DFT results

When Mg at an Ti site in a-Ti47N33O20 (averaged over the different sites) is calculated with PBEsol on r2SCAN geometries (remark: not checked against measurements; a learned potential made the glass; some hops end in hardly any well; sites were chosen for an easy hop of the host's atom), the barrier to hop into a neighbouring Ti vacancy is 0.26 eV.
We ran LAK on r2SCAN geometries on an O atom (of a hydroxyl; neighbours In at 2.09 Å (which has 7 O), In at 2.19 Å (6 O), In at 2.36 Å (6 O); H at 1.006 Å; 1.01 Å from the defect) at interstitial H (charge +1; as a hydroxyl; nearest metals In at 2.3 Å, In at 2.5 Å, In at 2.8 Å, In at 2.8 Å and In at 2.8 Å) in a-InGaO (In:Ga = 2:1) (remark: such values missed their lab check; a learned potential made the glass) and found that its quadrupole coupling C_Q of ¹⁷O is -4.70 MHz and its field-gradient asymmetry η is 0.66.
When a surface O atom (bonded to H and Si, and to B of the adsorbate; donating an H bond to O; 0.2 Å below the adsorbate-free surface's top heavy atom) beside intact adsorbed BH3 on hydroxylated α-quartz SiO2(0001) (9.7 geminal OH/nm²) (at a coverage of 0.70/nm²) is calculated with PBEsol ΔSCF on r2SCAN+rVV10 geometries (remark: its lab check passed, but had no case like this), the core-level O 1s binding energy (from the vacuum level of the adsorbate-free surface, calibrated to one measured line) is 539.16 eV and the core-level O 1s binding-energy shift (relative to the substrate's own line) is 1.18 eV.
We ran ωB97X-D3(BJ) on gaseous SeMe(NEt2)⁺ (doublet, cation of: (diethylamido)(methyl)selenium) (remark: the ion is at best metastable) and found that its zero-point energy is 4.859 eV.
When osmium incorporated on the gallium sublattice in cubic GaAs (minimum-energy configuration at every charge state) is calculated with DD-r2SCAN, the relaxation volume (charge +1, Fermi level at the valence band top) is -1.2 Å³, the relaxation volume (charge +1, Fermi level at the conduction band bottom) is 16.9 Å³, the slope of the formation energy with tensile biaxial strain in the (001) plane (charge +1, Fermi level at the valence band top) is 7 meV/% and the slope of the formation energy with tensile strain under uniaxial stress along [110] (charge +1, Fermi level at the valence band top) is 3 meV/%.
When the removal of one surface atom as NF3(g) on initially clean (100) surface of cubic TaN after 2.6 N per nm² were each replaced by 3 F (periodic surface cell, 0.77 nm² in area) is calculated with rev-vdW-DF2//r2SCAN+rVV10 (remark: not checked against measurements; an upper bound; r2SCAN+rVV10's magnetism here may be an artefact; the starting surface has a lower form), the removal energy (at the easiest site found, with any ligands taken from the surface) is 13.42 eV.
We ran r2SCAN on copper grain-boundary diffusion along the CSL Σ5 (210)[001] symmetric tilt boundary in face-centred cubic iridium (remark: this method missed its lab check) and found that its migration barrier of the pair of substitutional Cu and a vacancy on Ir sites (along [001]) is 1.51 eV, its migration barrier of the pair of substitutional Cu and a vacancy on Ir sites (along [1-20]) is 1.83 eV, its migration barrier of the Cu interstitial or interstitialcy (along [001]) is 1.67 eV and its migration barrier of the Cu interstitial or interstitialcy (along [1-20]) is 2.29 eV.
We ran HSE06 on r2SCAN geometries on the recoil ejection of ZnCl from the surface of initially clean a-InGaZnO4 carrying 7.7 HCl per square nanometre (kick along the outward surface normal applied to ZnCl as a unit, bridging ligands included, 1 Zn-O, 2 Zn-Cl and 1 Cl-Zn surface bonds, Zn 0.91 Å beneath the topmost atom, 1.16 nm² supercell, T = 0 K) (remark: not checked against measurements; a learned potential made the glass) and found that its frozen-atom removal energy (to take neutral ZnCl far away with every atom frozen) is 7.17 eV.
We ran r2SCAN on HSE06 geometries on the vacancy–manganese complex (V_Ga–Mn_Ga) in wurtzite GaN (charge -3, spin 2, about Cs symmetry, nucleus: Ga with 4 N at 1.85 to 1.99 Å, 3.11 Å from the atom with the most spin, mean of 2 alike) (remark: may be spin-contaminated; the isotropic part lacks core polarization; in a test radical the isotropic part was over 25% off the all-electron value) and found that its isotropic ⁶⁹Ga hyperfine coupling a is 13.2 MHz and its axial ⁶⁹Ga hyperfine coupling b (A∥ = a + 2b) is 0.79 MHz.
We ran r2SCAN on an O atom (bonded to 4 Zn; 3.31 Å from the defect) at an O vacancy (charge 0; the missing O was bonded to 1 In and 3 Zn; nearest metals In at 2.1 Å, Zn at 2.2 Å, Zn at 2.5 Å, Zn at 2.7 Å and Zn at 3.1 Å) in a-InZnO (In:Zn = 1:5) (remark: such values missed their lab check; a learned potential made the glass; it may ionize in a larger cell; the sign means little, as η is near 1) and found that its quadrupole coupling C_Q of ¹⁷O is -2.59 MHz and its field-gradient asymmetry η is 0.95.
When cubic (B1) AlN with 8.33% cation-site Ti and 8.33% anion-site C substitution (σ = 0, single SQS configuration, Al44Ti4C4N44) is calculated with r2SCAN+rVV10, the mean Bader charge of Al is 2.54 e, the mean Bader charge of Ti is 2.00 e, the mean Bader charge of N is -2.48 e and the mean Bader charge of C is -2.59 e.
We ran r2SCAN on HSE06 geometries on Al on Sn's site next to Sb on Sn's site in rutile SnO2 (P42/mnm) (charge +1, spin 1/2, about C1 symmetry, nucleus: Sn with 6 O at 2.06 to 2.10 Å, 4.85 Å from the atom with the most spin) (remark: the isotropic part lacks core polarization) and found that its isotropic ¹¹⁹Sn hyperfine coupling a is 22.7 MHz and its axial ¹¹⁹Sn hyperfine coupling b (A∥ = a + 2b) is -0.59 MHz.
When a neutral titanium-site vacancy in TiC (Fm-3m) (element-rich limits at μi = μi(pure element) or where a vacancy formation energy reaches zero, other compounds neglected) is calculated with optB86b-vdW on r2SCAN geometries (remark: not checked against measurements; the vacancy reconstructs), the formation energy (Ti-rich) is 5.20 eV and the formation energy (C-rich) is 4.34 eV.
When manganese incorporated on the titanium sublattice in tetragonal TiSrO3 (charge 0, spin 3/2, about C1 symmetry, nucleus: Ti with 6 O at 1.87 to 2.04 Å, 3.87 Å from the atom with the most spin, mean of 3 alike) is calculated with PBEsol on HSE06 geometries (remark: not checked against measurements; some of the distortion may be the host's own; its structure isn't quite that of the measured centre), the quadrupole coupling eQVzz/h of ⁴⁷Ti is 11.6 MHz.
When the reaction OH* + H2O2 → OOH* + H2O (surface group's replacement) on hydroxylated bixbyite In2O3(111), with 3.4 bridging OH per nm² (1.78 nm² cell) is calculated with RPBE//r2SCAN+rVV10 (remark: not checked against measurements; a higher saddle may lie on the way; the barrier may be largely the molecule's release from another site; the saddle may be that of another motion), the activation barrier (largest rise from a minimum to a saddle) is 0.46 eV, the transition-state energy (relative to the separated reactants) is -0.22 eV, the reverse barrier (largest rise from a minimum to a saddle) is 0.13 eV and the overall barrier (largest rise from any state to a later one, desorption included) is 0.58 eV.
When the sulfur–indium complex (S_Si–In_Si) in diamond cubic Si (Fd-3m) (charge 0, spin 1/2, about C3v symmetry, nucleus: In with 3 Si at 2.52 Å and 1 S at 2.69 Å, part of the defect, 3.99 Å from the atom with the most spin) is calculated with HSE06 (remark: probably depends on the cell's size; the isotropic part lacks core polarization), the principal ¹¹⁵In hyperfine value (smallest in size) is 8.50 MHz, the principal ¹¹⁵In hyperfine value (middle in size) is 8.50 MHz and the principal ¹¹⁵In hyperfine value (largest in size) is 25.4 MHz.